Within ωB97M-V/SMD//B3LYP-D4, the reaction of the OH⁻ anion with HfF<sub>3</sub>–OHf(OH)<sub>3</sub> (model compound for HfO<sub>2</sub>) that cleaves the Hf–O linkage in water (extra explicit H2O: 3, etchant: 1 mol/L, reaction type: hydrolysis) (remark: this method missed its lab check; the change with temperature is unreliable; the metal has fewer neighbors than in many solids, so may react far more easily than its film; the metal may hold too few waters; ωB97M-V's barriers on metals are below measured ones; forms with a further bridge, which can be much lower, were left out) is found to have a largest free energy barrier at 80 °C measured from the reactants or any preceding minimum of 66.6 kJ/mol and a per-bond log10 TST rate (rate in s⁻¹) for 1 M etchant at T = 80 °C of 3.0.
Within ωB97M-V/SMD//B3LYP-D4, the aqueous cleavage of the Si-N bond of Si(SiH3)2(NH2)-NHSiH3 (a cluster model of silicon-rich nitride) by water (associative reaction in pure water with 3 more waters included explicitly) (remark: this method missed its lab check; the change with temperature is unreliable; ωB97M-V's Si-N barriers are far below those from measured etch rates) is found to have a largest free energy barrier at 80 °C measured from the reactants or any preceding minimum of 87.5 kJ/mol, a log10 of the Eyring rate constant per bond (s⁻¹) in pure water at 80 °C of -0.1, a largest free energy barrier at 160 °C measured from the reactants or any preceding minimum of 101.9 kJ/mol and a log10 of the Eyring rate constant per bond (s⁻¹) in pure water at 160 °C of 0.7.
the Si-H cleavage reaction between the F⁻ anion and silicon in aqueous media (cluster model: Si(SiH<sub>3</sub>)<sub>3</sub>-H) (4 extra explicit H2O, [etchant] = 1 M, associative pathway) was studied in ωB97M-V/SMD//B3LYP-D4 (remark: this method missed its lab check; the change with temperature is unreliable), where its largest free energy barrier at 80 °C measured from the reactants or any preceding minimum equals 129.8 kJ/mol and its per-bond log10 TST rate (rate in s⁻¹) for 1 M etchant at T = 80 °C equals -6.3.
the aqueous cleavage of the Si-O bond of SiF-O at a corner of the cube Si8O12, whose other corners bear H (a cluster model of SiO2) by HF2⁻ (3 extra explicit H2O, [etchant] = 1 M, associative pathway) was studied in ωB97M-V/SMD//B3LYP-D4 (remark: this method missed its lab check; the change with temperature is unreliable), where its largest free energy barrier at 80 °C measured from the reactants or any preceding minimum equals 53.9 kJ/mol and its per-bond log10 TST rate (rate in s⁻¹) for 1 M etchant at T = 80 °C equals 4.9.
Si-Si bond cleavage in Si(SiH<sub>3</sub>)(OH)<sub>2</sub>-SiH<sub>3</sub> (a cluster model of silicon) by HF<sub>2</sub>⁻ in aqueous solution (6 extra explicit H2O, [etchant] = 1 M, associative pathway) was studied in ωB97M-V/SMD//B3LYP-D4 (remark: this method missed its lab check; the change with temperature is unreliable), where its largest free energy barrier at 80 °C measured from the reactants or any preceding minimum equals 68.1 kJ/mol and its per-bond log10 TST rate (rate in s⁻¹) for 1 M etchant at T = 80 °C equals 2.8.
Within ωB97M-V/SMD//B3LYP-D4, the aqueous oxidation of the Si-H bond of Si(SiH3)(OH)2-H (a cluster model of silicon) by H2O2 with HCl (3 further explicit waters, etchant at 1 mol/L, its parts already together, multistep oxidation) (remark: this method missed its lab check; the change with temperature is unreliable) is found to have a largest free energy barrier at 80 °C measured from the reactants or any preceding minimum of 118.3 kJ/mol and a log10 of the pseudo-first-order Eyring rate constant per bond in s⁻¹ at 80 °C and 1 mol/L preassociated etchant of -4.6.
Within ωB97M-V/SMD//B3LYP-D4, the reaction in water in which H<sub>2</sub>O<sub>2</sub>, acting with HCl, oxidizes the Si–Ge bond of Si(GeH<sub>3</sub>)<sub>2</sub>(OH)-GeH<sub>3</sub> (a molecular model of SiGe) (stepwise oxidation mechanism, with 3 additional explicit waters, etchant as a preformed complex at 1 M) (remark: this method missed its lab check; the change with temperature is unreliable; a structure keeps a stray imaginary mode; ωB97M-V's barriers for Ge and SiGe are far above those from measured etch rates) is found to have a largest free energy barrier at 80 °C measured from the reactants or any preceding minimum of 112.4 kJ/mol and a log10 of the pseudo-first-order Eyring rate constant per bond in s⁻¹ at 80 °C and 1 mol/L preassociated etchant of -3.8.
Within ωB97M-V/SMD//B3LYP-D4, the aqueous cleavage of the Si-H bond of SiH(GeH3)2-H (a cluster model of SiGe) by acid hydrolysis with H3O⁺ (3 further explicit waters, etchant at 1 mol/L, direct path with no adduct) (remark: this method missed its lab check; the change with temperature is unreliable; probably too high, as the hydronium must stay beside the bond) is found to have a largest free energy barrier at 80 °C measured from the reactants or any preceding minimum of 145.9 kJ/mol, a per-bond log10 TST rate (rate in s⁻¹) for 1 M etchant at T = 80 °C of -8.7, a largest free energy barrier at 160 °C measured from the reactants or any preceding minimum of 160.3 kJ/mol and a per-bond log10 TST rate (rate in s⁻¹) for 1 M etchant at T = 160 °C of -6.4.